compound	symmetry	case	experiment	theory	remark	result
Ir<sub>7</sub>Nb	Fm-3m, #225	neutral Ir-site vacancy (V<sub>Ir</sub>) (next to 10 Ir and 2 Nb), Nb-rich limit, 32-atom supercell	-	r2SCAN	doubtful	E<sub>form</sub> 1.89 eV
CdPdCa	Pnma, #62	-	-	HSE06	-	DOS within ~0.4 eV of E<sub>F</sub> 0.357 states/eV per atom
Ga<sub>2</sub>ZnSe<sub>4</sub>	P-42m, #111	Al dopant on a Ga site (Al<sub>Ga</sub>), site fraction 1/8	undoped Ga2ZnSe4 (phase not stated): band gap = 2.2 eV (298 K, approximate value)	TPSSh	-	calculated width of the largest electronic gap close to E<sub>F</sub> 2.063 eV; calculated E<sub>LUMO</sub> − E<sub>HOMO</sub> 2.063 eV
BiTi<sub>2</sub>Hf<sub>2</sub>Sb	I4mm, #107	-	-	r²SCAN+SOC	-	DOS within ~0.2 eV of E<sub>F</sub> 0.599 states/eV per atom
Al<sub>4</sub>CuPt	C2/m, #12	(100)-oriented surface, 6.7 Å thick film	-	PBEsol	-	surface energy γ 1.40 J/m^2
Sc4GeTe3	Cmmm	-	-	MGGAC	-	DOS within ~0.4 eV of E<sub>F</sub> 0.479 states/eV per atom
Ni<sub>4</sub>Pd<sub>3</sub>IrSi<sub>8</sub>	Cm, #8	neutral C interstitial (C<sub>i</sub>), cell size N<sub>atoms</sub> = 32	-	PBEsol	-	DOS within ~0.4 eV of E<sub>F</sub> 0.306 states/eV per atom
CrTi<sub>3</sub>C<sub>4</sub>	R-3m, #166	neutral C-site vacancy (V<sub>C</sub>) (next to 3 Cr and 3 Ti), 32-atom supercell, referenced to the pure elements	-	r²SCAN+rVV10	doubtful: it includes the strain energy of another functional's geometry	E<sub>form</sub> 0.36 eV
TaHf<sub>2</sub>TiSe<sub>8</sub>	C2/m, #12	-	-	r²SCAN+D3(BJ)	-	atomic volume 23.5 Å³ per atom
VMg<sub>3</sub>O<sub>4</sub>	Cmmm, #65	Cr dopant on a vanadium site (Cr<sub>V</sub>), site fraction 1/4	-	r²SCAN+rVV10	-	calculated width of the largest electronic gap close to E<sub>F</sub> 0.632 eV; calculated E<sub>LUMO</sub> − E<sub>HOMO</sub> 0.632 eV
AlGaCu<sub>2</sub>Co<sub>2</sub>Ti<sub>2</sub>	P-4m2, #115	neutral Ga on the Cu site (Ga<sub>Cu</sub>), 32-atom supercell, referenced to the pure elements	-	BEEF-vdW	doubtful: it includes the strain energy of another functional's geometry	E<sub>form</sub> 0.13 eV
Sc2MnCo2Al	C2/m	-	-	r2SCAN	-	magnetic moment per atom 0.64 μB per atom